Computed values

## free-standing (001) slab of antipolar orthorhombic (Pbca) HfO2 with 6 cation layers, indexed on a 10.0 × 5.2 × 5.0 Å cell, clean surfaces, 1 La substituting for Hf and 1 interstitial H per 52 Å² cell, dopants in the surface cation layer
one-shot HSE06 on r2SCAN+rVV10 orbitals and geometries results
remark: not checked against measurements
energy of solution of hexagonal La2O3 with uptake of H2O and formation of monoclinic HfO2: -2.174 eV per La

## unsupported 6-cation-layer (001) slab cleaved from ferroelectric o-ZrO2 (Pca21), polarization along the c axis, 1×2 cell, 2 added OH⁻ ions on the positive face and 2 added H⁺ ions on the negative face, 1 La_Zr with 1 H_i in the 53 Å² cell, dopants in the outer cation layer of the positive polar surface
LDA on r2SCAN+rVV10 geometries results
remark: not checked against measurements
energy of solution of hexagonal La2O3 with uptake of H2O and formation of monoclinic ZrO2: -1.779 eV per La